First-principles data

## PbHfO2S (P4/mmm), at 10 GPa
GGA-PBE results
remark: doubtful
directionally averaged hole effective mass (harmonic mean): 0.282 m0

## Y2ScTaO7 (Cmmm, orthorhombic)
GGA-PBE results
directionally averaged hole effective mass (harmonic mean): 1.605 m0

## hexagonal zinc telluride (P63mc, hexagonal)
PBE+SOC results
directionally averaged hole effective mass (harmonic mean): 0.174 m0
expt.: ZnTe (F-43m): hole mass = 0.6 m_e (300 K)

## In2GaAlO6 (R3, rhombohedral)
GGA-PBE results
remark: doubtful
directionally averaged hole effective mass (harmonic mean): 1.905 m0

## K3BrI2 (P-3m1, trigonal)
GGA-PBE results
directionally averaged hole effective mass (harmonic mean): 1.302 m0

## GaPO4 (C2221), -0.8% uniaxial strain along [010]
GGA-PBEsol results
directionally averaged hole effective mass (harmonic mean): 3.633 m0
energy difference ΔE with respect to the unstrained lattice: 0.117 meV/atom
tension-positive uniaxial stress: -0.249 GPa

## SbSBr (Pnma), -2% biaxial strain in the (010) plane
PBE+D3(BJ) results
directionally averaged hole effective mass (harmonic mean): 0.635 m0
energy difference ΔE with respect to the unstrained lattice: 3.029 meV/atom
average of the two in-plane principal stresses (tension taken as positive): -0.913 GPa

## In3GaTe4, sheet, +4.5% biaxial strain in its plane
BLYP results
remark: doubtful
directionally averaged hole effective mass (harmonic mean): 1.103 m0

## GaAlN2 (Cm), +0.5% uniaxial strain along [010]
GGA-PBEsol results
directionally averaged hole effective mass (harmonic mean): 0.603 m0
energy difference ΔE with respect to the unstrained lattice: 0.240 meV/atom
tension-positive uniaxial stress: 1.506 GPa

## pyrite-type platinum diphosphide (Pa-3, cubic)
r²SCAN results
directionally averaged hole effective mass (harmonic mean): 0.224 m0

## SrCdF4 (P4/nmm, tetragonal)
GGA-PBEsol results
directionally averaged hole effective mass (harmonic mean): 2.457 m0
G_VRH: 28.28 GPa
Hill Young's modulus EH: 76.77 GPa
C11: 128.8 GPa
C12: 79.86 GPa

## WMoTe4 (P-3m1), +0.8% biaxial strain in the (0001) plane
GGA-PBEsol results
directionally averaged hole effective mass (harmonic mean): 1.281 m0